With DFT-PBEsol, we obtain for tetragonal AlRh₃ (P4/mbm) a density ρ of 10.31 g cm⁻³, a mean nearest-neighbour (NN) spacing of 2.517 Å, a lattice constant a of 5.161 Å, a unit cell dimension c of 4.058 Å and a mean first-shell distance at the Rh site of 2.716 Å. Experimentally, AlRh3 (phase not stated) has a density of 10.089 g/cm³ (X-ray).